Simulation summary

InCu$_2$Ag (P$\bar{6}$m2, hexagonal) by PBEsol (remark: doubtful: the cell is unstable against strain in DFT) => elastic constant C11 90.87 GPa, elastic constant C12 108.6 GPa, elastic constant C13 68.26 GPa, elastic constant C33 153.1 GPa, elastic constant C44 26.05 GPa
WZrN (P3m1, trigonal) by PET-MAD-S 1.6 (machine-learned potential) => elastic constant C11 310.3 GPa, elastic constant C12 151.3 GPa, elastic constant C13 193.2 GPa, elastic constant C33 365.1 GPa, elastic constant C44 -164.5 GPa